DFT results

- GaY<sub>2</sub>Zn<sub>2</sub> in #65: DFT-r2SCAN colour CIELAB (L*) 73, colour CIELAB (a*) 1, colour CIELAB (b*) -3, colour CIELAB (C*) 4
- AuPd<sub>2</sub>Y in #123: DFT-r2SCAN states at the Fermi level per eV per atom of its element (Y 4d) 0.12, states at the Fermi level per eV per atom of its element (Pd 4d) 0.084, states at the Fermi level per eV per atom of its element (Au 5d) 0.039
- LaRhZn<sub>2</sub> in #59: DFT-r2SCAN unscreened plasma energy of free electrons 3.67 eV, least unscreened plasma energy over polarisations 2.56 eV, lowest plasmon 12.98 eV, plasmonic quality −ε1/ε2 at 633 nm 0.14, sunlight absorbed by an opaque piece 40 %, daylight through a 10 nm film 26 %
- Fe<sub>2</sub>Li<sub>2</sub>O<sub>5</sub>Ti in #1: r2SCAN+U volume 9 Å³ per atom
- AgCu<sub>2</sub>F<sub>9</sub>K<sub>3</sub> in #2: r2SCAN+U electrons per atom (filled shells, F 2p) 5.7, band centre from the valence band top (filled shells, F 2p) -3.38 eV
- BiMg<sub>4</sub> in #87: DFT-r2SCAN formation energy -0.1 eV per atom
- As<sub>2</sub>CuSb in #122: r2SCAN+rVV10 interband ε2 (3 eV) 14, interband ε2 (5 eV) 9.8
- CaMgNi2Ge2 in P-3m1: DFT-r2SCAN field gradient Vzz (Ca) -0.89 ×10²¹ V/m², field gradient's asymmetry (Ca) 0.00, quadrupole coupling size (Ca) 0.883 MHz, highest NQR line (Ca) 0.189 MHz, field gradient Vzz (Mg) 1.46 ×10²¹ V/m², field gradient's asymmetry (Mg) 0.00